Ca$_2$MgAl$_6$C$_6$ (space group No. 162) was studied in DFT-r2SCAN, where its conduction-band effective mass equals 0.41 m_0. Ag$_3$SO$_4$F (space group No. 215) was studied in SevenNet-0 (machine-learned potential), where its cell volume per atom equals 14.7 A^3/atom. CdPbSb$_2$ (space group No. 122) was studied in PET-OMAD-S (machine-learned potential), where its c$_{44}$ equals 18.08 GPa, its ν$_H$ equals 0.358, its polycrystalline P-wave velocity equals 2.901 km/s, its isotropic aggregate V$_S$ equals 1.363 km/s and its elastic Debye temperature θ$_D$ equals 138.7 K. Pb4SSe2Te (space group R3m) (+3% biaxial strain in the (11-20) plane) was studied in GFN1-xTB (tight binding), where its lowest zone-center optical phonon frequency (negative if imaginary) equals 29.79 cm⁻¹.